First-principles data

DFT (r2SCAN) predicts that TaNb4C5 in Immm, No. 71 has an interband ε2 (3 eV) of 8.2 and an interband ε2 (5 eV) of 13.

DFT (r2SCAN) predicts that SrLa2ZnO5 in I4/mcm, No. 140 has a gap slope with pressure of -9.3 meV/GPa, a calculated gap slope with log volume of 1.06 eV, a calculated least direct gap slope with log volume of 0.26 eV and a hydrostatic bulk modulus of 114 GPa.